Calculated properties

Within r²SCAN+rVV10 and r²SCAN, RbGeBr3 in Pna21 (remark: signs depend on the cell's orientation) is found to have a piezoelectric coefficient d15 of -20.9 pC/N, a piezoelectric coefficient d24 of -16.0 pC/N, a piezoelectric coefficient d31 of -2.5 pC/N, a piezoelectric coefficient d32 of 2.9 pC/N and a piezoelectric coefficient d33 of -12.0 pC/N.

Within DFT (r2SCAN), Bi3 O16 V4 Y1 in C222 (remark: signs depend on the cell's orientation) is found to have a piezoelectric coefficient d14 of -2.2 pC/N, a piezoelectric coefficient d25 of 4.6 pC/N and a piezoelectric coefficient d36 of 2.6 pC/N.

Within r²SCAN+rVV10 and HSE06, Mg4 Mn1 Te5 in I-4 (remark: signs depend on the cell's orientation) is found to have a piezoelectric coefficient d14 of 5.8 pC/N, a piezoelectric coefficient d15 of 4.2 pC/N, a piezoelectric coefficient d31 of 2.1 pC/N and a piezoelectric coefficient d36 of 5.8 pC/N.

Within DFT (r2SCAN), Cu2C5NH4SCl in Pc (remark: signs depend on the cell's orientation) is found to have a piezoelectric coefficient d31 of -0.5 pC/N, a piezoelectric coefficient d32 of 0.7 pC/N, a piezoelectric coefficient d33 of 2.4 pC/N and a piezoelectric coefficient d35 of 6.5 pC/N.

half-Heusler ErAuSn in F-43m was studied in DFT (r2SCAN) (remark: signs depend on the cell's orientation), where its piezoelectric coefficient d14 equals 7.1 pC/N.

LaInTe2 in Amm2 was studied in r²SCAN+rVV10 and r²SCAN (remark: signs depend on the cell's orientation), where its piezoelectric coefficient d15 equals -38.1 pC/N, its piezoelectric coefficient d24 equals -13.3 pC/N, its piezoelectric coefficient d31 equals -4.3 pC/N, its piezoelectric coefficient d32 equals -0.9 pC/N and its piezoelectric coefficient d33 equals 7.8 pC/N.

Within r²SCAN+rVV10 and r²SCAN, Ag2 Ge1 Hg1 S2 Te2 in C2 (remark: signs depend on the cell's orientation) is found to have a piezoelectric coefficient d34 of -14.5 pC/N and a piezoelectric coefficient d36 of 18.0 pC/N.

Gd3Y13O24 in C2 was studied in r²SCAN and HSE06 (remark: signs depend on the cell's orientation), where its piezoelectric coefficient d14 equals 0.0 pC/N, its piezoelectric coefficient d16 equals -0.1 pC/N, its piezoelectric coefficient d21 equals -0.1 pC/N, its piezoelectric coefficient d22 equals -0.1 pC/N, its piezoelectric coefficient d23 equals 0.0 pC/N and its piezoelectric coefficient d25 equals 0.0 pC/N.

B1 Ba1 Cu1 Nd1 O5 in P4bm was studied in r²SCAN and HSE06 (remark: signs depend on the cell's orientation), where its piezoelectric coefficient d15 equals 5.0 pC/N, its piezoelectric coefficient d31 equals -1.1 pC/N and its piezoelectric coefficient d33 equals 9.8 pC/N.

Gd3 La5 O12 in P1 was studied in r²SCAN and HSE06 (remark: signs depend on the cell's orientation), where its piezoelectric coefficient d11 equals -0.6 pC/N, its piezoelectric coefficient d12 equals 0.1 pC/N, its piezoelectric coefficient d13 equals 0.0 pC/N, its piezoelectric coefficient d14 equals -0.1 pC/N, its piezoelectric coefficient d15 equals -0.1 pC/N and its piezoelectric coefficient d16 equals -0.2 pC/N.

Within r²SCAN+U and HSE06, Cr2 Mg1 O6 in Amm2 (remark: signs depend on the cell's orientation) is found to have a piezoelectric coefficient d15 of -7.4 pC/N, a piezoelectric coefficient d24 of -12.3 pC/N, a piezoelectric coefficient d31 of 0.0 pC/N, a piezoelectric coefficient d32 of -3.4 pC/N and a piezoelectric coefficient d33 of 5.9 pC/N.

As1 In3 P2 in Cc was studied in r²SCAN+rVV10 and r²SCAN (remark: signs depend on the cell's orientation), where its piezoelectric coefficient d11 equals 0.0 pC/N, its piezoelectric coefficient d12 equals 0.0 pC/N, its piezoelectric coefficient d13 equals 0.0 pC/N, its piezoelectric coefficient d15 equals 0.0 pC/N, its piezoelectric coefficient d24 equals 0.2 pC/N and its piezoelectric coefficient d26 equals 0.0 pC/N.

Within DFT (r2SCAN), Hf2 O12 P2 S1 in Cc (remark: signs depend on the cell's orientation) is found to have a piezoelectric coefficient d31 of 0.0 pC/N, a piezoelectric coefficient d32 of 0.0 pC/N, a piezoelectric coefficient d33 of -0.1 pC/N and a piezoelectric coefficient d35 of 1.5 pC/N.

Within r²SCAN+rVV10 and r²SCAN, Na(H3PO4)(HSO4) in P21 (remark: signs depend on the cell's orientation) is found to have a piezoelectric coefficient d14 of -3.4 pC/N, a piezoelectric coefficient d16 of 10.2 pC/N, a piezoelectric coefficient d21 of 1.8 pC/N, a piezoelectric coefficient d22 of 14.3 pC/N, a piezoelectric coefficient d23 of -8.1 pC/N and a piezoelectric coefficient d25 of -2.2 pC/N.

Within r²SCAN+rVV10 and r²SCAN, Ag1 Al4 In1 Te8 in C2 (remark: signs depend on the cell's orientation) is found to have a piezoelectric coefficient d14 of -0.6 pC/N, a piezoelectric coefficient d16 of 3.6 pC/N, a piezoelectric coefficient d21 of 2.8 pC/N, a piezoelectric coefficient d22 of -1.3 pC/N, a piezoelectric coefficient d23 of -1.8 pC/N and a piezoelectric coefficient d25 of -1.5 pC/N.

BiB3O6 in Pca21 was studied in DFT (r2SCAN) (remark: signs depend on the cell's orientation), where its piezoelectric coefficient d15 equals -3.5 pC/N, its piezoelectric coefficient d24 equals -4.8 pC/N, its piezoelectric coefficient d31 equals -4.0 pC/N, its piezoelectric coefficient d32 equals -2.0 pC/N and its piezoelectric coefficient d33 equals -1.9 pC/N.